Crystal & Symmetry & System & measured & Method & Remark & Result \\
\hline
Zr4CoPd & P4/mmm & on the lattice of Ti4CoPd & - & GGA-PBEsol & without LO-TO splitting & highest-frequency Γ mode without LO–TO splitting 292 cm-1 \\
tetragonal SrSiP$_{2}$ & I-42d & - & - & GGA-PBEsol & doubtful & ⟨ε$_{∞}$⟩ 10.19; polarization-averaged long-wavelength refractive index 3.193 \\
BiCuSeO & P4/nmm & +1.5% biaxial strain in the (001) plane & - & GGA-PBEsol & - & strain energy per atom 3.193 meV/atom; average in-plane stress (tensile positive) 1.977 GPa \\
cubic LiScCuAl & F-43m & - & - & rev-vdW-DF2 & - & lowest optical phonon frequency at Γ (imaginary shown as negative) 199.9 cm-1 \\
Mg2HgZn2Se5 & I-4m2 & - & - & r2SCAN+D4+SOC & - & conduction-band effective mass 0.15 mₑ \\
trigonal Cr$_{7}$Al$_{2}$ & P-3m1 & - & - & r2SCAN meta-GGA & - & elastic stiffness coefficient c$_{33}$ 428.0 GPa; elastic stiffness coefficient c$_{44}$ 98.16 GPa; VRH Poisson's ratio 0.293; longitudinal wave speed c$_{L}$ in a polycrystal 7.573 km/s; speed of sound (shear waves, polycrystal) 4.097 km/s; θ$_{D}$ from elastic constants 595.6 K \\
tetragonal HfSiO$_{4}$ & P4/nbm & - & HfSiO4 (hafnon (zircon structure), I41/amd): formation enthalpy -2050.6 kJ/mol (298 K, drop solution calorimetry) & HSE06 hybrid DFT & - & E$_{f}$ -3.2 eV atom⁻¹ \\
trigonal InAl$_{2}$N$_{3}$ & P3m1 & -3% strain applied along the [0001] axis & - & r2SCAN meta-GGA & - & strain energy per atom 12.81 meV/atom; tension-positive uniaxial stress -11.14 GPa \\
orthorhombic YGaO$_{3}$ & Pcca & - & - & HSE06 hybrid DFT & - & calculated bandgap 5.3 eV \\
TaW2Mo & C2/m & - & - & DFT-LDA & doubtful: it includes the strain energy of another functional's geometry & E$_{f}$ -0.1 eV atom⁻¹ \\
orthorhombic Zn$_{3}$RhGa$_{2}$ & Immm & - & - & GGA-PBEsol & - & bulk modulus K 96 GPa \\
NaTlS & P3m1 & - & - & MACE-MPA-0 (machine-learned potential) & without LO-TO splitting & highest-frequency Γ mode without LO–TO splitting 199 cm-1 \\
monoclinic CaAu$_{2}$GeS$_{2}$Se$_{2}$ & C2 & - & - & GGA-PBEsol & doubtful & ⟨ε$_{∞}$⟩ 7.898; polarization-averaged long-wavelength refractive index 2.810 \\
trigonal CsNaMoCl$_{6}$ & P312 & under biaxial strain of +2.4% in the (0001) plane, other dimensions fixed & - & GGA-PBEsol & - & density of states within about 0.2 eV of the Fermi energy 0.834 states/eV per atom; spin polarization near the Fermi level 100 %; max. atomic spin moment m$_{s}$ 1.432 Bohr magnetons; strain energy per atom 3.282 meV/atom; average in-plane stress (tensile positive) 0.601 GPa \\
tetragonal MgMoCu$_{2}$ & P4/mmm & - & - & GGA-PBEsol & - & elastic stiffness coefficient c$_{13}$ 110.9 GPa; elastic stiffness coefficient c$_{33}$ 169.2 GPa; elastic stiffness coefficient c$_{44}$ 105.6 GPa; Drude plasma energy ħω_p averaged over directions 6.027 eV; ħω_p,ab 6.843 eV; Drude plasma frequency for light polarized along c 3.915 eV \\
Rb2Ca2SbBi & P4mm & - & - & GGA-PBEsol & - & E$_{f}$ -0.8 eV atom⁻¹ \\
hexagonal Ti$_{2}$InC & P6$_{3}$/mmc & +3.6% isotropic strain within the (10-10) plane & - & PET-OMat-S (machine-learned potential) & - & strain energy per atom 30.11 meV/atom; average in-plane stress (tensile positive) 8.345 GPa \\
ZrTi3Sb2P2 & P3m1 & - & - & optB86b-vdW & - & density of states within about 0.2 eV of the Fermi energy 0.338 states/eV per atom \\
cubic Hf$_{3}$VC$_{4}$ & Pm-3m & - & - & r2SCAN meta-GGA & - & E$_{f}$ -0.9 eV atom⁻¹ \\
rhombohedral Sc$_{2}$SiS & R-3m & - & - & r2SCAN meta-GGA & - & density of states within about 0.2 eV of the Fermi energy 0.256 states/eV per atom; ⟨v$_{F}$⟩ 4.927 10⁵ m/s \\
tetragonal MnAl$_{2}$ & P4/mmm & - & - & PBEsol+DMFT & - & highest long-lived on-site d-electron moment in the paramagnetic (PM) phase 1.319 Bohr magnetons; instantaneous d-shell moment (maximum over sites) 2.284 Bohr magnetons; m*/m$_{band}$ 2.861 \\
orthorhombic ZrSc & Pmma & m/n superlattice, m = 1, n = 1 & - & r2SCAN meta-GGA & - & avg. distance from Sc to its 12 NNs 3.230 Å \\
monoclinic Ga$_{2}$AlB$_{2}$P$_{5}$ & Cm & - & - & r2SCAN meta-GGA & - & avg. 1NN shell distance (P site) 2.172 Å \\
monoclinic ordered In$_{0.25}$Al$_{0.75}$N & Pm & - & - & DFT-LDA & - & conduction-band effective mass 0.27 mₑ \\